Crystal  Space group  Method  Remark  Mixing enthalpy with respect to Pca21 CoAsS and Pca21 CoSbS [meV per atom]
Co4SbAs3S4  P1  MS1  -  19.48
Co2SbAsS2  P2_1  optB88-vdW+U  doubtful: it includes the strain energy of another functional's geometry  16.78